Simulation summary

Crystal, Space group, System, Functional, Cell volume per atom [Å^3/atom]
Br1 Cl4 I1 Rb2 Se1, "I4mm, tetragonal", +1.2% biaxial strain in the (110) plane, DFT-PBEsol, 31.1